Compound, Symmetry, Case, Theory, Remark, Surface formation energy [J m⁻²]
orthorhombic MgZn2S2Te(100) surface, "Imm2, No. 44", thickness t = 4.0 Å, GGA-PBEsol, -, 0.3
monoclinic Co2Pt(100) surface, "C2/m, No. 12", thickness t = 7.7 Å, PET-OMat-S (machine-learned potential), -, 2.2
tetragonal Ti4CuBi2(101) surface, "I4/mcm, No. 140", thickness t = 4.4 Å, r²SCAN, -, 1.3
tetragonal Mn3Co4Ga(100) surface, "I4/mmm, No. 139", thickness t = 6.0 Å, r²SCAN, -, 2.2
tetragonal Ta3W2Ru(110) surface, "P4/mmm, No. 123", thickness t = 4.5 Å, vdW-DF2, doubtful: it includes the strain energy of another functional's geometry, 2.3
orthorhombic Sr2SiO4(001) surface, "Fddd, No. 70", thickness t = 16.1 Å, HSE, -, 0.7
monoclinic AuO(110) surface, "P2_1/c, No. 14", thickness t = 7.8 Å, HSE, doubtful: it includes the strain energy of another functional's geometry, 1.1
monoclinic Pd2InSb(001) surface, "P2_1/c, No. 14", thickness t = 12.3 Å, PET-MAD-S 1.6 (machine-learned potential), -, 1.2